tetragonal Sr2Pt4Ga3Sn [P-4m2], point defect Pb_Sn, 1 in 4 / MACE-MPA-0 (machine-learned potential) / substitution energy: 0.82 eV
trigonal ordered Mg1.5Zn0.5IrSi [P3m1], point defect Cd_Mg (next to 4 Ir, 4 Mg and 3 Si), 1 in 12 / DFT (PBEsol) / density of states within about 0.4 eV of the Fermi level: 0.239 states/eV per atom
Ag3Al, film with its surfaces parallel to the (11-20) planes, about 9 Å thick, with Au for the outermost Ag / HSE06 hybrid DFT / density of states within about 0.2 eV of the Fermi level: 0.237 states/eV per atom
monoclinic TaVMo8Si6 [C2], neutral point defect v_Si (next to 8 Mo and 2 Si), 32-atom cell, from the pure elements / HSE06 hybrid DFT (remark: doubtful: it includes the strain energy of another functional's geometry) / formation energy: 2.52 eV
hexagonal Fr3OI [P63/mmc] / PET-MAD-S 1.6 (machine-learned potential) / bulk modulus: 9 GPa
rhombohedral NaAgTl2F6 [R3] / HSE06 hybrid DFT / calculated widest gap near the Fermi level: 3.793 eV / calculated gap between filled and empty levels: 3.793 eV
orthorhombic CaCu2As2 [Cmme] / r2SCAN meta-GGA / lattice constant a: 5.863 Å / lattice constant b: 5.885 Å / lattice constant c: 10.20 Å
Sc2FeC2 [C2/m] / SevenNet-l3i5 (machine-learned potential) / shear modulus (Hill average): 60.78 GPa / Young's modulus (Hill average): 151.2 GPa / Poisson's ratio (Hill average): 0.244 / longitudinal speed of sound in a polycrystal: 6.497 km/s / transverse speed of sound in a polycrystal: 3.781 km/s / elastic Debye temperature: 527.6 K
monoclinic Ce6Ge3Br4Cl2 [C2/m] / rev-vdW-DF2 / mean distance from Br to its 3 nearest neighbours: 3.025 Å / mean distance from Cl to its 3 nearest neighbours: 2.886 Å
orthorhombic CsPbCl3 [Pnma] / r2SCAN meta-GGA / electron effective mass: 0.92 m_e
Ruddlesden-Popper Ba2SnO4 [I4/mmm], point defect Au_Sn, 1 in 5 / r2SCAN meta-GGA / lattice constant a: 4.180 Å / lattice constant c: 13.21 Å / mean distance from the doped site to its 6 nearest neighbours: 2.104 Å / change in volume per atom: 0.227 %
tetragonal V2CoGa [P4/mmm], point defect Al_Co, 1 in 8 / r2SCAN meta-GGA / density of states within about 0.4 eV of the Fermi level: 0.723 states/eV per atom / spin polarisation near the Fermi level: 8.54 % / net spin moment of the cell: 13.06 μB / largest spin moment on one atom: 1.615 μB